{"formula": "gas-phase dissociative ionization e⁻ + EtC≡CEt → CH3CH2CCCH2⁺ + CH3 + 2 e⁻", "case": "parent molecule: 3-hexyne", "xc": "r2SCAN-D4//ωB97X-D3(BJ)", "thermochemical onset at 0 K [eV]": 10.59}
{"formula": "gas-phase dissociative ionization e⁻ + Ta(vinyl)Cl4 → TaCl4 + C2H3⁺ + 2 e⁻", "xc": "PBE0-D3(BJ)//ωB97X-D3(BJ)", "remark": "not checked against measurements", "thermochemical onset at 0 K [eV]": 11.39}
{"formula": "reaction CoCl2Br(g) + e⁻ → CoCl2⁺(g) + Br⁻(g) + e⁻", "xc": "PBE0-D3(BJ)//ωB97X-D3(BJ)", "remark": "not checked against measurements", "thermochemical onset at 0 K [eV]": 8.55}
{"formula": "gas-phase dissociative electron attachment e⁻ + Ni(MeCp)(allyl) → Ni(allyl)⁻ + MeCp", "xc": "ωB97M-V//ωB97X-D3(BJ)", "remark": "not checked against measurements", "thermochemical onset at 0 K [eV]": 3.13}